Calculated properties

Within r²SCAN+rVV10, Ag3Cd3Ga11Te20 (R3) is found to have a shear modulus of 15 GPa and a Young's modulus of elasticity of 38 GPa.